Calculated properties

## rhombohedral ordered ZnSe0.5Te0.5 in R3m
DFT (PBEsol) results
remark: without LO-TO splitting
highest-frequency Γ mode without LO–TO splitting: 214 cm⁻¹

## monoclinic CdZnBeTe3 in Cc
DFT (PBEsol) results
remark: without LO-TO splitting
highest-frequency Γ mode without LO–TO splitting: 452 cm⁻¹

## tetragonal Zr2N2O in I4/mmm, (001) in-plane biaxial strain of -0.8%
r2SCAN meta-GGA results
strain perpendicular to the (001) plane: 0.724 %

## SrAu2O2 in I41/amd
r2SCAN+D3(BJ)-ATM results
hole effective mass (harmonic mean over directions): 0.342 m_0
max. Γ phonon freq. (computed cell): 554.8 cm⁻¹

## MgCu2GeTe3Se in Cm
DFT (PBEsol) results
minimum optical phonon frequency ω_min at the Γ point (imaginary modes negative): 43.46 cm⁻¹

## Hf3ZrGa2C2 in P3m1
DFT (PBEsol) results
ΔH_f: -0.8 eV/atom

## Mn2AlSi2 in P-3m1
r2SCAN+SOC results
remark: not the ground state
N(E) within ~0.2 eV of E_F: 0.367 states/eV per atom
maximum atom-resolved spin moment: 2.377 μ_B
largest magnitude of the atomic orbital moment μ_L: 0.021 μ_B

## In2Ga3N5 in I-4m2
DFT (PBEsol) results
remark: without LO-TO splitting
highest-frequency Γ mode without LO–TO splitting: 653 cm⁻¹